First-principles data

formula, symmetry, system, functional, remark, result
gaseous GaMe(NH2), -, name: amido(methyl)gallium, binary-encounter-Bethe (BEB) theory on G0W0 levels//ωB97X-D3(BJ), not checked against measurements, Maxwell-averaged electron ionisation rate coefficient ⟨σv⟩ at Te = 2 eV 5.4e-16 m³/s; Maxwell-averaged electron ionisation rate coefficient ⟨σv⟩ at Te = 3 eV 3.2e-15 m³/s; Maxwell-averaged electron ionisation rate coefficient ⟨σv⟩ at Te = 5 eV 1.7e-14 m³/s; Maxwell-averaged electron ionisation rate coefficient ⟨σv⟩ at Te = 10 eV 7.4e-14 m³/s
Mo substituting for Si at the (011) twin boundary in MnP-type NiSi, -, one solute atom per 0.66 nm², DFT-r2SCAN, not checked against measurements, "ΔE_seg for the lowest-energy segregation site, bulk NiSi substitutional reference (negative = attractive) -0.02 eV"
BiSbTe₃, #10, "vanadium at the Bi position, chemically ordered alloy, elemental reservoirs (Δμi = 0 for all species)", r2SCAN+rVV10 with HSE06 band edges, an unsure finite-size correction; not checked against measurements, "defect formation energy at mid-gap -0.51 eV; energetically most favorable charge state, Fermi level halfway between VBM and CBM -1 e"
alpha-quartz silicon(IV) oxide, -, "Ga_Si–Liᵢ center, charge +1, spin 1/2, about C1 symmetry, nucleus: Si with 4 O at 1.60 to 1.64 Å, 3.8 Å from the atom with the most spin", PBEsol on HSE06 geometries, "HSE06, which gave the structure, may spread the hole too far; the isotropic part lacks core polarization", ²⁹Si isotropic hyperfine coupling constant 5.20 MHz; anisotropic HF interaction constant b for ²⁹Si (defined by A∥ = a + 2b) -0.36 MHz
ZrSi2, Cmcm, "F trapped at a vacancy of Zr, F next to 1 Si, host Si displaced off the lattice sites", PBEsol on rescaled r2SCAN geometries, not checked against measurements, "vacancy trapping energy of interstitial fluorine neglecting zero-point energy (positive when trapping is favorable) 1.57 eV; Eb(F–vacancy) for interstitial F (positive = bound, incl. r²SCAN ZPE) 1.57 eV"
"gallium zinc oxide (amorphous, 1 Ga per 5 Zn)", -, "Ga atom (bonded to 4 O; 3.60 Å from the defect) at an O vacancy holding one H (charge +1; as H on metal; the missing O was bonded to 2 Ga and 1 Zn; nearest metals Ga at 1.7 Å, Zn at 2.0 Å, Ga at 2.9 Å, Zn at 3.1 Å and Ga at 3.4 Å)", DFT-r2SCAN, such values missed their lab check; a learned potential made the glass, ⁷¹Ga C_Q -10.5 MHz; quadrupole asymmetry parameter η 0.73
the gas-phase ligand exchange AlHCl2 + SiH4 → AlH2Cl + SiH3Cl, -, -, transition-state theory with Eckart tunneling on ωB97M-V//ωB97X-D3(BJ), not checked against measurements, "log₁₀ reaction probability per collision (100 °C, high-pressure limit) -15.0; log₁₀ reaction probability per collision (200 °C, high-pressure limit) -12.6; log₁₀ reaction probability per collision (300 °C, high-pressure limit) -11.1; log₁₀ reaction probability per collision (400 °C, high-pressure limit) -10.0"
perovskite SrZrO3 with 1 N for O and 1 F for O in 8 formula units, -, "lowest arrangement found, stress-free, space group P1, pseudocubic axes a ≤ b ≤ c", DFT-PBEsol, "the same calculation in r2SCAN+rVV10 missed its lab check; the cell is polar, so this may be a frozen ferroelectric's response", "soft-mode frequency (E ∥ a) 206 cm⁻¹; frequency of the b-polarised soft phonon 199 cm⁻¹; frequency of the soft mode polarized along c 140 cm⁻¹; relative weight of the soft mode in the phonon part of the permittivity (E ∥ a) 0.22; soft-mode fraction of the ionic dielectric tensor component ε_ion,bb 0.10; relative contribution of the soft mode to the lattice dielectric constant along c 0.12"